Simulation summary

When barium holmium tantalate (I4/m, #87) is calculated with r2SCAN meta-GGA, the percent change of axes for 1 percent of volume (a) is 0.36 and the percent change of axes for 1 percent of volume (c) is 0.29.